First-principles data

vacant O site near the boundary between non-crystalline HfO2 and non-crystalline InGaZn4O7, at a depth of 5.5 Å in amorphous InGaZn4O7 from interface 1, with 1 In and 3 Zn nearest neighbors | HSE06 hybrid DFT (remark: one site in one model; one charge is only metastable; the glass itself may hold the carrier; a nearby site is lower; a lower state of another sort isn't counted; not converged with the cell's size; a lower structure may be missing; this method missed its lab check) | Et − Ev (+2/+1), a-InGaZn4O7 2.77 eV | (+2/+1) charge transition level below the CBM of amorphous InGaZn4O7 -0.29 eV | Et − Ev (+2/+1), a-HfO2 2.46 eV | (+2/+1) charge transition level below the CBM of amorphous HfO2 3.10 eV
an O vacancy with added 2 H near the interface of amorphous Al2O3 on amorphous InGaZn4O7, 0.2 Å into the amorphous Al2O3 from interface 1 | r2SCAN meta-GGA (remark: one site in one model; one charge is only metastable; its depth differs with its charge; the same calculation in HSE06 missed its lab check) | Et − Ev (+2/+1), a-InGaZn4O7 3.89 eV | Et − Ev (+2/0), a-InGaZn4O7 2.00 eV